| crystal | symmetry | case | theory | remark | result |
|---|---|---|---|---|---|
| Li3PrBi2 | P-3m1 | (0001) surface, ending in half a plane of Li over Li and Bi | r2SCAN | - | specific surface energy 0.5 J/m² |
| Mg₅Rh₂(10-10) surface | P6₃/mmc, no. 194 | outermost layer 2 Mg, subsurface Mg and, on the other side, outermost layer Mg, subsurface 2 Rh | r2SCAN | - | mean specific surface energy 1.12 J/m²; average of the principal surface stresses (mean of both faces, tension positive) 1.4 N/m |
| MgFeCrO₄(101) surface | Imma, no. 74 | outermost layer half a layer of Fe, subsurface Mg | r2SCAN+U | - | on-site magnetic moment μ of the outermost Fe atoms 3.21 μ_B |
| YAl3Cl12 | P3112 | (10-12) surface, ending in Cl over Cl and 2 Cl, from the bulk band edges | HSE06 | - | EA 3.3 eV |
| CdGaSbSe | R3m, no. 160 | nitrogen atom occupying a selenium lattice site (NSe), under the most favorable growth conditions for the defect | r2SCAN+rVV10 with HSE06 band edges | - | formation energy for E_F in the middle of the band gap 1.75 eV |
| Ba₃Lu₂O₇(101) surface | I4/mmm, no. 139 | outermost layer O, subsurface Ba | r2SCAN | - | vacuum work function 4.6 eV |
| Sr₂CoN₂(101) surface | I4/mmm, no. 139 | outermost layer Sr, subsurface N | r2SCAN | - | vertical relaxation of surface strontium (negative towards the centre of the slab) -0.17 Å |
| monoclinic hafnium(IV) oxide | P2₁/c, no. 14 | carbon-lanthanum pair (CO–LaHf) | PBE0 | the host may rearrange around C_O–La_Hf(+5); C_O–La_Hf(+5) may not be converged | transition level ε(5+/3+) measured from the VBM 2.58 eV |
| Ca₅Ga₂N₄(001) surface | Cmce, no. 64 | outermost layer Ga, subsurface Ca | r2SCAN | - | vacuum work function 3.7 eV |
| Nb₂PtSe₆ | C2/m, no. 12 | - | r2SCAN+rVV10 | - | formation energy per atom -0.8 eV atom⁻¹ |
| Na₄AgF₅ | Immm, no. 71 | silver interstitial (Agᵢ), under the most favorable growth conditions for the defect | r2SCAN with HSE06 band edges | - | E_f(q = +1, E_F = E_VBM) 1.97 eV; E_f(q = -1, E_F = E_VBM) 7.17 eV |
| YMgInTe₃(011) surface | Cmcm, no. 63 | outermost layer Mg, subsurface Te, from the bulk band edges | r2SCAN+rVV10 | - | ionization energy 4.7 eV |